Computed values

Q: What does hybrid DFT (HSE06) give for an Al-on-La substitution neighboring a N-on-O substitution in hexagonal lanthana [P-3m1, #164] (in its lowest form at each charge) (remark: an unsure charge correction; its two charges lie on unlike sites or axes; not checked against measurements)?
A: The pressure coefficient of the transition level's height above the valence band (+4/+2) is -32 meV/GPa and the pressure coefficient of the transition level's depth below the conduction band (+4/+2) is 38 meV/GPa.